Simulation summary

We ran r2SCAN+rVV10 on Li(CF4)3(PF6) (R3) and found that its mean atomic volume is 12.6 Å^3/atom. We ran r²SCAN on ScAg2Sn (Cmcm) and found that its mean atomic volume is 20.5 Å^3/atom. When LaYCo2Ni6B2 (P6/mmm) is calculated with GGA-PBEsol, the mean atomic volume is 12.2 Å^3/atom. We ran r²SCAN on Cu2ZrO3 (P-1) and found that its mean atomic volume is 13.3 Å^3/atom. When AgPtAuO2 (P2/m) is calculated with r²SCAN, the mean atomic volume is 16.1 Å^3/atom. When Co4Ga (R-3m) is calculated with r²SCAN, the mean atomic volume is 11.4 Å^3/atom. We ran r²SCAN on Li2BeC3 (Pmma) and found that its mean atomic volume is 7.8 Å^3/atom. We ran r²SCAN on Mo3BN5 (Pbam) and found that its mean atomic volume is 9.8 Å^3/atom. When Sc2GaN3 (R3m) is calculated with r²SCAN, the mean atomic volume is 11.7 Å^3/atom. When Y2ZnNiSe5 (Cm) is calculated with r2SCAN+rVV10, the mean atomic volume is 25.1 Å^3/atom. We ran r2SCAN+rVV10 on Ca2PbTe3 (P4/nmm) and found that its mean atomic volume is 32.8 Å^3/atom. We ran r²SCAN on FeGa3N4 (P3m1) and found that its mean atomic volume is 11.4 Å^3/atom. We ran r²SCAN on LaCu5Si (P-1) and found that its mean atomic volume is 15.8 Å^3/atom. When Ba2Sr6Ti5Re3O24 (P4/mmm) is calculated with r2SCAN+U, the mean atomic volume is 12.3 Å^3/atom. When CaTiSe2 (P2/c) is calculated with r²SCAN, the mean atomic volume is 22.8 Å^3/atom. We ran r²SCAN on BaYZrPdAu (Pmmn) and found that its mean atomic volume is 27.5 Å^3/atom.